Computed values

Q: What does r2SCAN+rVV10 give for monoclinic Ca2RuRhO6 (space group C2/m) (remark: doubtful: it includes the strain energy of another functional's geometry)?
A: The formation enthalpy is -2.06 eV atom⁻¹.

Q: What does HSE06+D3 give for monoclinic C3H3BrN2O3 (space group P21/m)?
A: The cell volume per atom is 12.2 Å3/atom.